r²SCAN+rVV10 predicts that C20H20CuF6N4P (I-4) has a n(C 2p) per atom summed over filled states of 2.5, a VBM-referenced center of mass of the occupied C 2p partial DOS of -5.76 eV, a n(P 3p) per atom summed over filled states of 0.8, a VBM-referenced center of mass of the occupied P 3p partial DOS of -9.29 eV, a n(F 2p) per atom summed over filled states of 5.4 and a VBM-referenced center of mass of the occupied F 2p partial DOS of -6.03 eV.